Computed values

| compound | symmetry | system | functional | remark | solute–vacancy binding energy (positive = attractive) [eV] |
|---|---|---|---|---|---|
| tantalum nitride | P-62m | cobalt diffusion via vacancies, on the Ta sublattice, in a pair with one Ta vacancy | DFT-r2SCAN | not checked against measurements; may not be converged with the cell's size | -0.27 |